DFT results

## the reaction Rh(acac)3* → Rh(CH3C(O)CHC(CH2)O)(acac)2* + H* on Rh(111) precovered with 0.6 acac per nm², 1.57 nm² cell, acac: acetylacetonate
harmonic transition-state theory on RPBE//rev-vdW-DF2 results
remark: any barrier to entering the layer is left out; may be too fast, as any rise to the separated fragments isn't counted
log10 of the reaction probability per collision from the gas (300 °C, if the layer doesn't block it): -29.6